First-principles data

InGaZnO4 in a low-density amorphous state at 5.53 g/cm³, O atom (bonded to 2 In and 1 Zn; to 2 In and 2 Zn without the defect; 2.99 Å from the defect) at an O vacancy (charge +2; the missing O was bonded to 1 In and 2 Ga; nearest metals In at 2.3 Å, Ga at 2.5 Å, Zn at 2.9 Å, Ga at 3.1 Å and Ga at 3.5 Å) by r2SCAN meta-GGA (remark: not checked against measurements; a learned potential made the glass; without the cell's charged background, about 0.2 eV higher per unit of positive charge; with the core hole its sign may differ) => O 1s binding energy shift in the initial-state approximation, relative to the O mean in the pristine film -0.58 eV, O 1s binding energy shift without final-state effects, relative to the same atom in the absence of the defect -0.12 eV
amorphous In-Zn-O with In:Zn = 1:3, O atom (bonded to 1 In and 3 Zn; 2.50 Å from the defect) at interstitial H (charge -1; as H on metal; nearest metals Zn at 1.6 Å, Zn at 1.7 Å, Zn at 2.6 Å, Zn at 2.6 Å and Zn at 2.8 Å) by r2SCAN meta-GGA (remark: not checked against measurements; a learned potential made the glass; usually not the lowest form at this charge; includes a lasting rearrangement of the glass; without the cell's charged background, about 0.2 eV higher per unit of positive charge; with the core hole its sign may differ) => O 1s binding energy shift in the initial-state approximation, relative to the O mean in the pristine film 0.11 eV, O 1s binding energy shift without final-state effects, relative to the same atom in the absence of the defect -0.12 eV
a-In–Ga–Zn–O with cation ratio In:Ga:Zn = 1:2:1, O atom (neighbours Ga at 1.87 Å (which has 4 O), In at 2.11 Å (5 O), In at 2.22 Å (6 O), In at 2.58 Å (4 O); 2.07 Å from the defect) at an O vacancy (charge 0; the missing O was bonded to 3 In and 1 Ga; nearest metals In at 1.3 Å, Ga at 2.0 Å, In at 2.4 Å, In at 2.5 Å and Zn at 3.1 Å) by r2SCAN meta-GGA (remark: not checked against measurements; a learned potential made the glass; with the core hole its sign may differ) => O 1s binding energy shift in the initial-state approximation, relative to the O mean in the pristine film 0.47 eV, O 1s binding energy shift without final-state effects, relative to the same atom in the absence of the defect 0.96 eV
amorphous In-Ga-Zn oxide (In:Ga:Zn = 2:3:1), O atom (bonded to 1 In and 2 Ga; 3.73 Å from the defect) at interstitial H (charge -1; as H on metal; nearest metals In at 1.8 Å, Ga at 1.8 Å, Zn at 2.8 Å, Ga at 3.0 Å and In at 3.1 Å) by r2SCAN meta-GGA (remark: not checked against measurements; a learned potential made the glass; usually not the lowest form at this charge; without the cell's charged background, about 0.2 eV higher per unit of positive charge; with the core hole its sign may differ) => O 1s binding energy shift in the initial-state approximation, relative to the O mean in the pristine film -0.28 eV, O 1s binding energy shift without final-state effects, relative to the same atom in the absence of the defect -0.34 eV
amorphous Ga-Zn-O with Ga:Zn = 1:1, O atom (bonded to 1 Ga and 2 Zn; 3.09 Å from the defect) at interstitial H (charge -1; as H on metal; nearest metals Zn at 1.7 Å, Zn at 1.9 Å, Ga at 2.4 Å, Ga at 3.2 Å and Zn at 3.3 Å) by r2SCAN meta-GGA (remark: not checked against measurements; a learned potential made the glass; usually not the lowest form at this charge; without the cell's charged background, about 0.2 eV higher per unit of positive charge; with the core hole its sign may differ) => O 1s binding energy shift in the initial-state approximation, relative to the O mean in the pristine film 0.14 eV, O 1s binding energy shift without final-state effects, relative to the same atom in the absence of the defect -0.04 eV
amorphous In2O3, O atom (bonded to 4 In; 3.29 Å from the defect) at an O vacancy holding one H (charge +1; as H on metal; the missing O was bonded to 3 In; nearest metals In at 2.1 Å, In at 2.3 Å, In at 3.1 Å, In at 3.7 Å and In at 3.9 Å) by r2SCAN meta-GGA (remark: not checked against measurements; a learned potential made the glass; includes a lasting rearrangement of the glass; without the cell's charged background, about 0.2 eV higher per unit of positive charge; with the core hole its sign may differ) => O 1s binding energy shift in the initial-state approximation, relative to the O mean in the pristine film 0.66 eV, O 1s binding energy shift without final-state effects, relative to the same atom in the absence of the defect -0.05 eV
amorphous In-Ga-Zn oxide (In:Ga:Zn = 3:2:1), O atom (bonded to 1 In, 2 Ga and 1 Zn; 3.78 Å from the defect) at an O vacancy holding two H (charge 0; as two H on metals; the missing O was bonded to 2 In and 1 Zn; nearest metals In at 2.0 Å, Zn at 2.3 Å, In at 2.4 Å, Ga at 2.8 Å and Ga at 3.4 Å) by r2SCAN meta-GGA (remark: not checked against measurements; a learned potential made the glass; with the core hole its sign may differ) => O 1s binding energy shift in the initial-state approximation, relative to the O mean in the pristine film 0.65 eV, O 1s binding energy shift without final-state effects, relative to the same atom in the absence of the defect 0.12 eV
amorphous In-Ga oxide (In:Ga = 1:2), O atom (bonded to 3 Ga; 2.88 Å from the defect) at an O vacancy holding two H (charge 0; as two H on metals; the missing O was bonded to 1 In and 2 Ga; nearest metals Ga at 1.9 Å, In at 2.4 Å, In at 3.1 Å, Ga at 3.3 Å and Ga at 3.4 Å) by r2SCAN meta-GGA (remark: not checked against measurements; a learned potential made the glass; includes a lasting rearrangement of the glass; with the core hole its sign may differ) => O 1s binding energy shift in the initial-state approximation, relative to the O mean in the pristine film 0.40 eV, O 1s binding energy shift without final-state effects, relative to the same atom in the absence of the defect 0.13 eV
amorphous In-Ga-Zn oxide (In:Ga:Zn = 1:3:2), O atom (bonded to 1 In and 2 Ga; 3.91 Å from the defect) at interstitial H (charge +1; as a hydroxyl; nearest metals Zn at 2.2 Å, Zn at 2.4 Å, Ga at 2.4 Å, Zn at 2.5 Å and Zn at 2.5 Å) by r2SCAN meta-GGA (remark: not checked against measurements; a learned potential made the glass; without the cell's charged background, about 0.2 eV higher per unit of positive charge; with the core hole its sign may differ) => O 1s binding energy shift in the initial-state approximation, relative to the O mean in the pristine film 0.11 eV, O 1s binding energy shift without final-state effects, relative to the same atom in the absence of the defect 0.43 eV
a-In–Ga–Zn–O with cation ratio In:Ga:Zn = 1:3:6, O atom (bonded to 4 Zn; 3.51 Å from the defect) at an O vacancy holding one H (charge +1; as H on metal; the missing O was bonded to 2 Ga and 2 Zn; nearest metals Ga at 1.8 Å, Ga at 2.3 Å, Zn at 2.3 Å, Zn at 2.5 Å and Zn at 3.2 Å) by r2SCAN meta-GGA (remark: not checked against measurements; a learned potential made the glass; without the cell's charged background, about 0.2 eV higher per unit of positive charge; with the core hole its sign may differ) => O 1s binding energy shift in the initial-state approximation, relative to the O mean in the pristine film 0.34 eV, O 1s binding energy shift without final-state effects, relative to the same atom in the absence of the defect 0.20 eV
amorphous In-Ga-Zn oxide (In:Ga:Zn = 4:2:3), O atom (bonded to 2 In and 1 Ga; 2.79 Å from the defect) at an O vacancy holding two H (charge +2; as one H on metal and a hydroxyl; the missing O was bonded to 4 In; nearest metals In at 2.1 Å, In at 2.3 Å, In at 2.6 Å, In at 2.6 Å and In at 3.3 Å) by r2SCAN meta-GGA (remark: not checked against measurements; a learned potential made the glass; without the cell's charged background, about 0.2 eV higher per unit of positive charge; with the core hole its sign may differ) => O 1s binding energy shift in the initial-state approximation, relative to the O mean in the pristine film 0.37 eV, O 1s binding energy shift without final-state effects, relative to the same atom in the absence of the defect 0.32 eV
amorphous form of Ga2O3, O atom (bonded to 3 Ga; 3.53 Å from the defect) at interstitial H (charge -1; as a hydroxyl; nearest metals Ga at 2.4 Å, Ga at 2.7 Å, Ga at 2.8 Å, Ga at 2.9 Å and Ga at 3.1 Å) by r2SCAN meta-GGA (remark: not checked against measurements; a learned potential made the glass; metals trap two of the electrons, and in HSE06 such forms are almost never as stable as charge +1; without the cell's charged background, about 0.2 eV higher per unit of positive charge; with the core hole its sign may differ) => O 1s binding energy shift in the initial-state approximation, relative to the O mean in the pristine film -0.20 eV, O 1s binding energy shift without final-state effects, relative to the same atom in the absence of the defect -0.23 eV